Calculated properties

* CaIn2O4 in Fd-3m: PET-MAD-S 1.6 (machine-learned potential) bulk elastic modulus 135 GPa
* GaBiSe4 in Cmmm: DFT-r2SCAN (remark: without LO-TO splitting) ω_max(Γ) 173 cm^-1